Calculated properties

When MnFe2Co2Ni7 (P4/mmm) is calculated with BEEF-vdW, the density of states within about 0.4 eV of the Fermi level is 0.863 states/eV per atom, the spin polarisation near the Fermi level is -32.02 % and the largest spin moment on one atom is 3.220 μB.
We ran HSE03 on the (010) surface of NbRh (P21/m) (9.1 Å film) and found that its density of states within about 0.2 eV of the Fermi level is 0.889 states/eV per atom.
We ran HSE06+D3 on a sheet of SbS2 (C2/m) (2 layers) (remark: doubtful) and found that its electron affinity is 3.66 eV.
When V_Ti (q = 0) (site 2 of 2) in Ti4GaAlN2 (P-6m2) (calculated in a cell of 32 atoms) is calculated with r²SCAN, the density of states within about 0.4 eV of the Fermi level is 0.387 states/eV per atom.
We ran PBEsol on V_Zr (q = 0) in ZrCrB (P4/nmm) (calculated in a cell of 24 atoms) and found that its density of states within about 0.4 eV of the Fermi level is 0.655 states/eV per atom, its spin polarisation near the Fermi level is -0.68 % and its largest spin moment on one atom is 0.056 μB.
We ran r²SCAN on substitutional rubidium on the lithium site (3-fold site) in lithium oxide (Pnma) (sublattice concentration 1/32) and found that its substitution energy is 4.02 eV.
When a two-dimensional structure of BiSb3Se4Te2 (Cm) (N = 3 layers) is calculated with HLE17 (remark: doubtful: the result may owe much to the strain of another method's geometry), the calculated band gap is 0.97 eV.
When the TiCoNi4Al4 (0 1 0) surface (Cm) (6.1 Å thin film) is calculated with HISS (remark: doubtful: it includes the strain energy of another functional's geometry), the surface energy is 1.95 J/m2.
We ran BEEF-vdW on Fe_Ni in La2YNi (P4mm) (1-in-8 replacement) and found that its density of states within about 0.4 eV of the Fermi level is 1.349 states/eV per atom.
We ran r²SCAN on Bi_Te (site 2 of 2) in Pb4SnSe2Te3 (C2/m) (1-in-9 replacement) (remark: doubtful: the cells may differ in a second way, such as a distortion that only some of them made, so their differences needn't come from the stated change) and found that its lattice constant a is 7.935 Å, its lattice constant b is 4.477 Å, its lattice constant c is 18.40 Å, its mean distance from the doped site to its 6 nearest neighbours is 3.202 Å and its change in volume per atom is 0.721 %.
When Au_Cu in Sr2Cu2Zn (C2/m) (1-in-14 replacement) is calculated with PET-OMat-S (machine-learned potential), the substitution energy is -1.27 eV.
When Hg_Sb in Sb2Se2Te (R-3m) (1-in-14 replacement) is calculated with r²SCAN+D3(BJ), the lattice constant a is 4.107 Å, the lattice constant c is 29.80 Å, the mean distance from the doped site to its 6 nearest neighbours is 3.283 Å and the change in volume per atom is -0.109 %.
We ran PBEsol on As_P in H2MnP2O7 (C2/c) (1-in-8 replacement) and found that its net spin moment of the cell is 20 μB and its largest spin moment on one atom is 4.253 μB.
We ran HSE06+D3(BJ) on V_Se (q = 0) (next to 2 Ni and 1 Rh) in RhNi3Se8 (P-3m1) (calculated in a cell of 36 atoms) and found that its density of states within about 0.4 eV of the Fermi level is 0.230 states/eV per atom.
When V_K (q = 0) in KAuBr6 (P-1) (calculated in a cell of 32 atoms) is calculated with HSE06 (remark: doubtful), the net spin moment of the cell is 1 μB.
When the SrZrSe3 (0 1 0) surface (Pnma) (7.9 Å thin film) is calculated with N12, the electron affinity is 3.68 eV.